When SnCdLiNaTe4 (space group I-4) is calculated with r2SCAN meta-GGA (remark: doubtful: the cell and its end members may not have kept one structure), the energy of mixing from Na2CdSnTe4 and Li2CdSnTe4 in the I-4 structure is -1.419 meV/atom.